First-principles data

hydroxylated (010) surface of β-Ga2O3 with OH densities of 5.8 nm⁻² (terminal) and 5.8 nm⁻² (bridging), intact adsorbed MoF6, coverage 0.73 per nm² by r2SCAN on r2SCAN+rVV10 geometries (remark: at best metastable, as a reacted form is lower; a bond of the surface opens) → ΔE_vac relative to the adsorbate-free surface 0.23 eV
bare wurtzite ZnO(10-10), reacted MoF6 (split into F5MoO (with O from the slab, on Zn) and F (on Zn)), coverage 0.75 per nm² by r2SCAN on r2SCAN+rVV10 geometries (remark: other products may be lower) → ΔE_vac relative to the adsorbate-free surface 0.64 eV
clean (0001) surface of β-Si3N4, intact adsorbed hexafluoroacetylacetone (enol), coverage 0.67 per nm² by r2SCAN on r2SCAN+rVV10 geometries (remark: the surface is metastable, as it has a lower form; at best metastable, as a reacted form is lower) → ΔE_vac relative to the adsorbate-free surface -0.01 eV
GaN(0001) surface with 3/4 of the topmost Ga atoms terminated by OH and the remaining 1/4 by H2O, adsorbed product of the step O-H* + AlMe3 → O-AlMe2* + CH4, coverage 0.95 per nm² by r2SCAN on r2SCAN+rVV10 geometries (remark: the slab has an unscreened polarization field; the surface is metastable, as it has a lower form; the product may have lower forms) → ΔE_vac relative to the adsorbate-free surface 0.34 eV
α-cristobalite SiO2(101) with 4.9 single silanols per nm², adsorbed product of the step O-Ni(C5H5)* + HCOOH → O-Ni(O2CH)* + CpH (earlier: NiCp2 binds at O-H and loses Cp as CpH), coverage 0.61 per nm² by r2SCAN on r2SCAN+rVV10 geometries (remark: the product may have lower forms) → ΔE_vac relative to the adsorbate-free surface -0.15 eV
(111)-oriented bixbyite Y2O3 with a bare surface, reacted hexafluoroacetylacetone (enol) (split into C5HF6O2 (on Y) and H (on O)), coverage 0.52 per nm² by r2SCAN on r2SCAN+rVV10 geometries (remark: other products may be lower) → ΔE_vac relative to the adsorbate-free surface -0.24 eV
hydroxyl-terminated monoclinic HfO2 (-111) (terminal OH: 2.3 nm⁻², bridging OH: 2.3 nm⁻², H2O: 2.3 nm⁻²), intact adsorbed pyridine, coverage 0.76 per nm² by r2SCAN on r2SCAN+rVV10 geometries → ΔE_vac relative to the adsorbate-free surface -0.85 eV
bare Ge(100) in the p(2×2) buckled-dimer reconstruction, intact adsorbed acetone, coverage 0.78 per nm² by r2SCAN on r2SCAN+rVV10 geometries → ΔE_vac relative to the adsorbate-free surface -0.12 eV
hydroxylated α-Al2O3(0001) surface with 15.3 bridging OH groups per nm², intact adsorbed (2,4-dimethylpentadienyl)(ethylcyclopentadienyl)ruthenium, coverage 0.73 per nm² by r2SCAN on r2SCAN+rVV10 geometries → ΔE_vac relative to the adsorbate-free surface 0.00 eV
TiO2(101) (anatase, clean surface), adsorbed product of the step Ti(OiPr)4 → Ti(OiPr)3* + OiPr*, coverage 0.86 per nm² by r2SCAN on r2SCAN+rVV10 geometries (remark: the product may have lower forms) → ΔE_vac relative to the adsorbate-free surface -1.59 eV
adsorbate-free hexagonal La2O3(0001), intact adsorbed acetic acid, coverage 0.83 per nm² by r2SCAN on r2SCAN+rVV10 geometries (remark: at best metastable, as a reacted form is lower) → ΔE_vac relative to the adsorbate-free surface 0.08 eV
clean Si0.5Ge0.5(100)-p(2×2) with buckled dimers, intact adsorbed O2, coverage 0.82 per nm² by r2SCAN on r2SCAN+rVV10 geometries (remark: one random arrangement of the alloy; at best metastable, as a reacted form is lower) → ΔE_vac relative to the adsorbate-free surface 0.44 eV
(2×1)-reconstructed Si(100) surface with one Si–OH and one Si–H per dimer, all Si–OH on the same side of the row, intact adsorbed benzotriazole, coverage 0.85 per nm² by r2SCAN on r2SCAN+rVV10 geometries (remark: the surface is metastable, as it has a lower form) → ΔE_vac relative to the adsorbate-free surface -0.34 eV
bare InAs(110) surface, adsorbed product of the step SiH3(NiPr2) → SiH3* + NiPr2*, coverage 0.64 per nm² by r2SCAN on r2SCAN+rVV10 geometries (remark: the product may have lower forms) → ΔE_vac relative to the adsorbate-free surface -0.13 eV
monoclinic ZrO2(-111) hydroxylated to 4.5 bridged OH groups/nm², intact adsorbed GaEt3, coverage 0.75 per nm² by r2SCAN on r2SCAN+rVV10 geometries (remark: a bond of the surface opens) → ΔE_vac relative to the adsorbate-free surface 0.31 eV
GaAs(110) surface with every topmost Ga capped by one OH and every topmost As by one H, adsorbed product of the step O-H* + TiCl4 → O-TiCl3* + HCl, coverage 0.74 per nm² by r2SCAN on r2SCAN+rVV10 geometries (remark: the surface is metastable, as it has a lower form; the product may have lower forms) → ΔE_vac relative to the adsorbate-free surface 0.31 eV
bare AlN(10-10) surface, reacted F2 (split into 2 × F (on Al)), coverage 1.08 per nm² by r2SCAN on r2SCAN+rVV10 geometries (remark: other products may be lower) → ΔE_vac relative to the adsorbate-free surface 0.79 eV
bare MgO(100) surface, intact adsorbed XeF2, coverage 0.71 per nm² by r2SCAN on r2SCAN+rVV10 geometries (remark: at best metastable, as a reacted form is lower) → ΔE_vac relative to the adsorbate-free surface -0.05 eV